{"formula": "hydrogen diffusion along the CSL heterointerface of Cu(111) and O-terminated low-quartz SiO₂(0001)", "case": "4:1 lattice match, 0° rotation, strains of 2.8% and 2.8% in SiO₂", "xc": "r2SCAN", "remark": "this method missed its lab check; an idealized interface", "H_i migration barrier, [1̄01] direction [eV]": 1.09, "H_i migration barrier, [12̄1] direction [eV]": 1.12}